Computed values

Formula  Space group  Case  Functional  Remark  Result
IrPt2PdSi4  Pm  -2.4% strain along the [001] axis, no transverse cell relaxation  PET-OMAD-S (machine-learned potential)  -  E_strain 8.188 meV per atom; uniaxial tensile stress (negative in compression) -7.608 GPa
AuInGeSe2S2  C2  uniaxial strain ε = +0.8% along [100]  DFT (PBEsol)  -  E_strain 0.369 meV per atom; uniaxial tensile stress (negative in compression) 0.676 GPa
MnFeCo3Ni3  Cccm  under biaxial strain of +2% in the (001) plane  MACE-MPA-0 (machine-learned potential)  -  E_strain 5.753 meV per atom; average in-plane stress (tensile positive) 3.835 GPa
Na5NpO6  C2/m  +0.75% biaxial strain in the (100) plane  r2SCAN+D3(BJ)+SOC  -  E_strain 0.591 meV per atom; average in-plane stress (tensile positive) 0.996 GPa
In4SeS  Amm2  +1% biaxial strain in the (001) plane  MACE-MPA-0 (machine-learned potential)  -  E_strain 0.606 meV per atom; average in-plane stress (tensile positive) 0.350 GPa
Zr3W3C5  Cm  under biaxial strain of +1% in the (001) plane  PET-MAD-S 1.6 (machine-learned potential)  -  E_strain 2.851 meV per atom; average in-plane stress (tensile positive) 3.604 GPa
Cu3AsS2Se2  Fmm2  +2.4% biaxial strain in the (100) plane, other dimensions held  r2SCAN meta-GGA  doubtful  E_strain 11.36 meV per atom
Ni2SnSb  P-6m2  (11-20) plane strained biaxially by +2.25%, remaining dimensions unchanged  PET-OMat-S (machine-learned potential)  -  E_strain 12.36 meV per atom; average in-plane stress (tensile positive) 4.762 GPa
ZrGeSiN4  Imma  +1% biaxial strain in the (001) plane, other dimensions held  MACE-MPA-0 (machine-learned potential)  -  E_strain 3.262 meV per atom; average in-plane stress (tensile positive) 4.649 GPa
HfCo4Ge6  I-42m  uniaxial strain ε = -0.5% along [110]  MACE-MPA-0 (machine-learned potential)  -  E_strain 0.144 meV per atom; uniaxial tensile stress (negative in compression) -0.633 GPa
Ta5W2  C2/m  under biaxial strain of -0.5% in the (001) plane  EAM (force field)  -  E_strain 0.833 meV per atom; average in-plane stress (tensile positive) -1.541 GPa
PbSnO3  R-3  uniaxial strain ε = +4.5% along [1-100]  DFT (PBEsol)  -  E_strain 10.77 meV per atom; uniaxial tensile stress (negative in compression) 4.596 GPa
Fe2NiB  I-4  +1% uniaxial strain along [001]  PET-OMat-S (machine-learned potential)  -  E_strain 0.847 meV per atom; uniaxial tensile stress (negative in compression) 2.808 GPa
Pt5Ga3  Pbam  -3% strain along the [001] axis, no transverse cell relaxation  r2SCAN meta-GGA  doubtful  E_strain 13.05 meV per atom
C10H6Cl2N2O4  P-1  under biaxial strain of +1% in the (001) plane  rVV10  -  E_strain 0.169 meV per atom; average in-plane stress (tensile positive) 0.232 GPa
α-PbO2-type SnO2  Pbcn  -1.2% uniaxial strain along [001]  rigid-ion Morse (force field)  -  E_strain 1.548 meV per atom; uniaxial tensile stress (negative in compression) -3.475 GPa
scheelite-type LuVO4  -  uniaxial strain ε = +2.4% along [100]  DFT (PBEsol)  -  E_strain 3.081 meV per atom; uniaxial tensile stress (negative in compression) 3.880 GPa
Pt2CoPdNi4Si4  Amm2  under biaxial strain of +0.5% in the (001) plane  PET-OMat-S (machine-learned potential)  -  E_strain 0.563 meV per atom; average in-plane stress (tensile positive) 1.437 GPa
Pb6CdSTe6  R3m  under biaxial strain of -1% in the (0001) plane  PET-MAD-S 1.6 (machine-learned potential)  -  E_strain 1.154 meV per atom; average in-plane stress (tensile positive) -0.583 GPa
In2GaS  Cmcm  -1% biaxial strain in the (010) plane  DFT (PBEsol)  doubtful  E_strain 1.564 meV per atom
EuCa6  R-3  (0001) plane strained biaxially by +2.4%, remaining dimensions unchanged  PET-OMat-S (machine-learned potential)  -  E_strain 5.536 meV per atom; average in-plane stress (tensile positive) 0.813 GPa
Zr3NiO  Cmcm  under biaxial strain of -2% in the (001) plane  PET-MAD-S 1.6 (machine-learned potential)  -  E_strain 10.89 meV per atom; average in-plane stress (tensile positive) -5.535 GPa
Al3N2As  I-4m2  -1.5% biaxial strain in the (001) plane  PET-OMAD-S (machine-learned potential)  -  E_strain 2.797 meV per atom; average in-plane stress (tensile positive) -2.189 GPa
In3GaAs2Sb2  Pmm2  +1% strain along the [010] axis, no transverse cell relaxation  PET-OMat-S (machine-learned potential)  -  E_strain 0.749 meV per atom; uniaxial tensile stress (negative in compression) 0.761 GPa